Simulation summary

formula & space group & case & theory & remark & result \\
\hline
RbIO3 & Pmn21 & F substituting for O (2-fold site), 1 in 24 & DFT-r2SCAN & - & total spin moment per cell 1 μB; largest atomic spin magnetic moment 0.154 μB \\
ZnAl2Se3Te & P1 & neutral Al vacancy (site 2 of 2), 35-atom cell & WC & - & total spin moment per cell 0.990 μB; largest atomic spin magnetic moment 0.379 μB \\
neptunium(IV) oxide & Fm$\bar{3}$m & substitutional lanthanum on the neptunium site, sublattice concentration 1/8 & TM & - & total spin moment per cell 20 μB; largest atomic spin magnetic moment 2.942 μB \\
ordered In$_{0.75}$Ga$_{0.25}$As & Pm & neutral native arsenic interstitial, cell size N$_{atoms}$ = 32 & DFT (LDA) & - & total spin moment per cell 0.916 μB; largest atomic spin magnetic moment 0.399 μB \\
rock-salt zinc(II) oxide & - & substitutional sodium on the zinc site, sublattice concentration 1/27 & mBEEF & doubtful & total spin moment per cell 0.999 μB \\
InNa$_{3}$Cl$_{6}$ & R$\bar{3}$ & neutral chlorine vacancy defect, cell size N$_{atoms}$ = 30 & PBEsol+SOC & - & total spin moment per cell 1.001 μB; largest atomic spin magnetic moment 0.334 μB; max. abs. orbital moment on a single atom 0.001 μB \\
VMn$_{2}$PO$_{7}$ & Cm & substitutional zinc on the manganese site, sublattice concentration 1/8 & optPBE-vdW & - & total spin moment per cell 35 μB; largest atomic spin magnetic moment 4.342 μB \\
GST124 & R3m & substitutional palladium on the germanium site, sublattice concentration 1/7 & PBE0 & - & total spin moment per cell 2 μB; largest atomic spin magnetic moment 0.575 μB \\